CuLiS₂ [No. 58], (010)-plane biaxial strain: -4.5%, cell clamped out of plane
functional: PET-OMAD-S+D3(BJ) (machine-learned potential)
E_strain: 29.99 meV/atom
⟨σ∥⟩ (tension positive): -8.045 GPa

alpha-Bi₂O₅Se, (001)-plane biaxial strain: -0.8%
functional: PBE0
remark: doubtful: the step to a band edge, which was taken from another method's bands, may not hold here
calculated smallest direct gap: 4.638 eV

N₄Sn₃ [No. 220]
functional: PBEsol
lowest Γ-point phonon frequency excluding acoustic modes (imaginary reported as negative): 73.94 cm-1

TiSi3C4 [P-4m2], +2.4% uniaxial strain along [001], other dimensions held
functional: PBEsol
E_strain: 6.552 meV/atom
σ_uniaxial (tensile > 0): 8.140 GPa

Ga₂InLuO₆ [No. 146], (0001)-plane biaxial strain: +0.8%
functional: PBEsol+D3
remark: doubtful
direction-averaged hole mass mh (harmonic mean): 3.024 m_0

Ba₂BiNbO₆ [No. 38]
functional: PBEsol
volume: 17 Å3/atom

Ga₂SSe [No. 187], uniaxially strained by -2.4% along [112̄0]
functional: r2SCAN+D3(BJ)
calculated band gap Eg: 1.6 eV

wurtzite MgO, [11̄00]–[112̄0] shear strain: +2.25%
functional: rigid-ion Morse (force field)
E_strain: 0.524 meV/atom
τ: 0.620 GPa